Calculated properties

## CsCoF3 in R-3m
DFT-r2SCAN results
minimal coincident interface area (MCIA) with Fe(001) at 2% tolerance: 123 Å²
misfit strain for the best simple lattice match to Fe(001): 7.5 %